First-principles data

Compound; Space group; Case; Method; Remark; Result
BaV8O16; P-1; -; r2SCAN; -; formation energy from the elements -2.8 eV atom⁻¹
ullmannite-type IrSbSe; -; antimony vacancy (VSb), in the growth environment that most promotes this defect; r²SCAN with HSE06 band edges; further charges may be stable; "E_f(q = +2, EF = E_VBM) 2.78 eV; E_f(q = +1, EF = E_VBM) 2.94 eV; E_f(q = 0, EF = E_VBM) 3.67 eV; E_f(q = -1, EF = E_VBM) 4.71 eV; E_f(q = -2, EF = E_VBM) 5.97 eV; E_f(q = -3, EF = E_VBM) 8.46 eV"
rock salt americium antimonide(111) slab; -; top layer a half-occupied layer of Sb, then Am; r²SCAN+rVV10; -; surface formation energy 1.3 J/m^2
SrMg2O3(001) slab; No. 71; top layer SrO, then Mg and, on the other side, top layer Mg, then O; r2SCAN; -; "mean surface energy γ 1.17 J/m^2; filled surface-state level above Ev 0.49 eV; E_CBM − ESS (lowest unoccupied surface state) 0.92 eV; mean surface stress (fxx + fyy)/2 (tension positive) 1.9 N/m"
Ag3In(PO4)2(110) slab; No. 12; top layer AgO (out of AgPO), then P (out of AgPO) and 2 O; r2SCAN; -; "surface relaxation Δz of the outer Ag atoms (relative to the slab center, outward positive) -0.27 Å; surface relaxation Δz of the outer O atoms (relative to the slab center, outward positive) -0.14 Å"
Y5PdAl4(001) slab; No. 123; top layer a half-occupied layer of Pd, then Y; r2SCAN; -; work function φ 4.1 eV
2H-tungsten diselenide; -; selenium divacancy (VSe–VSe); HSE06; shallow levels aren't counted; "most positive stable net charge 0 e; minimum stable defect charge q -1 e"
SrZr(PO4)2; No. 2; strontium vacancy (VSr); r²SCAN with HSE06 band edges; -; "unpaired electron count at charge +2 0.00; unpaired electron count at charge 0 0.00; unpaired electron count at charge -1 1; unpaired electron count at charge -2 0.00"